Simulation summary

Within r²SCAN, Hf4BiSbAs2 [P-6m2] is found to have a colour CIELAB (L*) of 72, a colour CIELAB (a*) of 2, a colour CIELAB (b*) of -4 and a colour CIELAB (C*) of 4.